| formula | symmetry | case | measured | method | remark | result |
|---|---|---|---|---|---|---|
| ReNbS2Te2 | No. 31 | (001) in-plane biaxial strain of +2.4% | - | LDA | - | theoretical E_gap 0.0 eV |
| Sn2AlNi6 | No. 189 | - | - | GGA-PBE | without LO-TO splitting | highest optical phonon frequency at Γ 361 cm^-1 |
| NiAs-type manganese selenide | No. 194 | -0.5% uniaxial strain parallel to [1-100] | - | GGA-PBEsol | - | maximum spin magnetic moment on a single atom 3.912 μ_B |
| HfSeS | P-3m1 | +3% biaxial strain in the (0001) plane, other dimensions held | - | r²SCAN+rVV10 | - | hole effective mass mh* harmonically averaged over directions 0.308 m_e; ΔE vs. the undeformed cell 20.83 meV per atom; direction-averaged in-plane stress σip (positive for tension) 4.403 GPa |
| WTeReS9 | No. 156 | - | - | GGA-PBEsol | - | enthalpy of formation 0.2 eV per atom |
| AlB5N3P3 | No. 38 | - | - | GFN1-xTB (tight binding) | doubtful: it relaxed to a cell whose proportions differ from the given one's by over 8% | near-Fermi-level density of states (DOS, window half-width ≈ 0.4 eV) 0.232 states/eV per atom |
| In4Te2SeS | No. 119 | (001) in-plane biaxial strain of +3% | - | PET-MAD-S 1.6 (machine-learned potential) | - | ΔE vs. the undeformed cell 11.14 meV per atom; direction-averaged in-plane stress σip (positive for tension) 2.000 GPa |
| Al6NbCo | No. 12 | - | - | GGA-PBEsol | doubtful: it includes the strain energy of another functional's geometry | enthalpy of formation -0.3 eV per atom |
| zinc germanium nitride | No. 14 | - | ZnGeN2 (orthorhombic, Pna21): band gap = 3.3 eV | PBE0 | - | theoretical E_gap 3.5 eV |
| CeOSe | No. 216 | - | - | LDA | - | enthalpy of formation -2.0 eV per atom |
| ZnTeO4 | No. 13 | - | - | CHGNet 0.3.0 (machine-learned potential) | - | average volume per atom 12 Å³/atom |
| FeTiLa2O6 | No. 123 | - | - | r²SCAN+rVV10 | doubtful: it includes the strain energy of another functional's geometry | enthalpy of formation -3.2 eV per atom |